| Compound | Case | Theory | Remark | Result |
|---|---|---|---|---|
| polar orthorhombic (Pca21) ZrO2 with Sc on 12.5% of the cation sites and compensating vacancies on 3.12% of the O sites | (001) film at +2% biaxial strain, one quasi-random Zr28Sc4O62 cell, single domain, axis 1 the long one and 3 along the polarization as counted from fluorite | LDA | not checked against measurements | piezoelectric constant e33 -1.50 C/m²; piezoelectric constant e31 -0.15 C/m²; piezoelectric constant e32 -1.17 C/m²; piezoelectric constant e15 -0.09 C/m²; piezoelectric constant e24 0.68 C/m² |
| Zn0.67Mg0.33O (wurtzite), Sc content 12.5% of cation sites, compensating cation vacancies 6.25% of cation sites | fully relaxed, single Zn23Mg16Sc6O48 SQS, single domain | LDA | not checked against measurements; functionals disagree widely | piezoelectric constant e33 2.78 C/m² |
| Zn0.67Mg0.33O (wurtzite), La content 4.17% of cation sites, compensating cation vacancies 2.08% of cation sites | fully relaxed, single Zn29Mg16La2O48 SQS, single domain | HSE06 | not checked against measurements | piezoelectric constant e33 1.45 C/m²; piezoelectric constant e31 -0.44 C/m²; piezoelectric constant e15 -0.37 C/m²; piezoelectric constant e31,f of a clamped film -1.20 C/m² |
| polar orthorhombic (Pca21) ZrO2 with Ca on 6.25% of the cation sites and Nb on 12.5% of the cation sites | 0 GPa, Zr26Nb4Ca2O64 quasirandom supercell, single configuration, single domain, 1-axis on the long axis, 3-axis on the polarization vector as defined from cubic fluorite | PBEsol | not checked against measurements | piezoelectric constant e33 -1.29 C/m²; piezoelectric constant e31 -1.75 C/m²; piezoelectric constant e32 -1.79 C/m²; piezoelectric constant e15 -0.17 C/m²; piezoelectric constant e24 1.08 C/m² |
| ferroelectric orthorhombic HfO2 (space group Pca21) with 1.56% of the anion sites occupied by S | unstressed Hf32O63S supercell, single-domain, long axis labelled 1, positive 3 along the polarization relative to the fluorite parent phase | LDA | not checked against measurements | piezoelectric constant e33 -1.54 C/m²; piezoelectric constant e31 -1.24 C/m²; piezoelectric constant e32 -1.36 C/m²; piezoelectric constant e15 -0.16 C/m²; piezoelectric constant e24 0.72 C/m² |
| polar orthorhombic (Pca2_1) ZrO2, Mg on 3.12% of cation sites, compensating O vacancies on 1.56% of O sites, uncompensated O vacancies on 1.56% of O sites | 0 GPa, Zr31MgO62 quasirandom supercell, single configuration, single domain, 1-axis on the long axis, 3-axis on the polarization vector as defined from cubic fluorite | PBEsol | not checked against measurements | piezoelectric constant e33 -1.56 C/m²; piezoelectric constant e31 -1.21 C/m²; piezoelectric constant e32 -1.61 C/m²; piezoelectric constant e15 -0.19 C/m²; piezoelectric constant e24 0.80 C/m² |
| wurtzite Zn0.67Mg0.33O with 8.33% of the anions replaced by S | fully relaxed, single Zn32Mg16O44S4 SQS, single domain | r2SCAN | not checked against measurements | piezoelectric constant e33 1.31 C/m²; piezoelectric constant e31 -0.58 C/m²; piezoelectric constant e15 -0.44 C/m²; piezoelectric constant e31,f of a clamped film -1.24 C/m² |
| polar orthorhombic (Pca21) Hf0.25Zr0.75O2 with Sr on 6.25% of the cation sites and compensating vacancies on 3.12% of the O sites | 0 GPa, Zr23Hf7Sr2O62 quasirandom supercell, single configuration, single domain, 1-axis on the long axis, 3-axis on the polarization vector as defined from cubic fluorite | LDA | not checked against measurements | piezoelectric constant e33 -1.67 C/m²; piezoelectric constant e31 -0.79 C/m²; piezoelectric constant e32 -1.83 C/m²; piezoelectric constant e15 -0.15 C/m²; piezoelectric constant e24 0.61 C/m² |
| polar orthorhombic (Pca21) HfO2 with Mg on 6.25% of the cation sites and W on 6.25% of the cation sites | 0 GPa, Hf28Mg2W2O64 quasirandom supercell, single configuration, single domain, 1-axis on the long axis, 3-axis on the polarization vector as defined from cubic fluorite | HSE06 | not checked against measurements | piezoelectric constant e33 -1.48 C/m²; piezoelectric constant e31 -2.65 C/m²; piezoelectric constant e32 -1.55 C/m²; piezoelectric constant e15 -0.45 C/m²; piezoelectric constant e24 0.51 C/m² |
| wurtzite GaN with Mg on 16.7% of the cation sites and Sn on 16.7% of the cation sites | stress-free, one quasi-random Ga32Mg8Sn8N48 cell, single domain | PBEsol | not checked against measurements | piezoelectric constant e33 1.05 C/m²; piezoelectric constant e31 -0.50 C/m²; piezoelectric constant e15 -0.34 C/m²; piezoelectric constant e31,f of a clamped film -0.82 C/m² |
| polar o-Hf0.75Zr0.25O2 with 6.25% of the cations replaced by Ti | 0 GPa, Hf23Zr7Ti2O64 quasirandom supercell, single configuration, single domain, 1-axis on the long axis, 3-axis on the polarization vector as defined from cubic fluorite | LDA | not checked against measurements | piezoelectric constant e33 -1.59 C/m²; piezoelectric constant e31 -1.57 C/m²; piezoelectric constant e32 -1.59 C/m²; piezoelectric constant e15 -0.26 C/m²; piezoelectric constant e24 0.78 C/m² |
| polar orthorhombic (Pca2_1) Hf0.5Zr0.5O2, Sr on 3.12% of cation sites, compensating O vacancies on 1.56% of O sites, uncompensated O vacancies on 1.56% of O sites | 0 GPa, Zr16Hf15SrO62 quasirandom supercell, single configuration, single domain, 1-axis on the long axis, 3-axis on the polarization vector as defined from cubic fluorite | r2SCAN+rVV10 | not checked against measurements | piezoelectric constant e33 -1.09 C/m²; piezoelectric constant e31 -0.94 C/m²; piezoelectric constant e32 -1.26 C/m²; piezoelectric constant e15 0.01 C/m²; piezoelectric constant e24 0.75 C/m² |
| polar o-Hf0.5Zr0.5O2 with 12.5% of the cations replaced by Ti | (111) film, -2% biaxial strain, Hf14Zr14Ti4O64 SQS cell, single domain, axis 1 = long axis, axis 3 ∥ P (fluorite reference) | PBEsol | not checked against measurements | piezoelectric constant e33 -1.92 C/m²; piezoelectric constant e31 -1.76 C/m²; piezoelectric constant e32 -1.98 C/m²; piezoelectric constant e15 -0.31 C/m²; piezoelectric constant e24 0.91 C/m² |
| wurtzite ZnO with Na on 8.33% of the cation sites and Sc on 8.33% of the cation sites | stress-free, one quasi-random Zn40Na4Sc4O48 cell, single domain | PBEsol | not checked against measurements | piezoelectric constant e33 1.33 C/m²; piezoelectric constant e31 -0.59 C/m²; piezoelectric constant e15 -0.43 C/m²; piezoelectric constant e31,f of a clamped film -1.38 C/m² |
| polar orthorhombic (Pca2_1) Hf0.5Zr0.5O2, Ca on 3.12% of cation sites, compensating O vacancies on 1.56% of O sites, uncompensated O vacancies on 1.56% of O sites | 0 GPa, Zr16Hf15CaO62 quasirandom supercell, single configuration, single domain, 1-axis on the long axis, 3-axis on the polarization vector as defined from cubic fluorite | r2SCAN | not checked against measurements | piezoelectric constant e33 -0.95 C/m²; piezoelectric constant e31 -1.21 C/m²; piezoelectric constant e32 -1.24 C/m²; piezoelectric constant e15 -0.06 C/m²; piezoelectric constant e24 0.79 C/m² |
| wurtzite-type Al0.67Sc0.33N with calcium substituted on 8.33% and titanium on 8.33% of the cation sites | fully relaxed, single Al24Sc16Ti4Ca4N48 SQS, single domain | HSE06 | not checked against measurements; functionals disagree widely | piezoelectric constant e33 2.86 C/m² |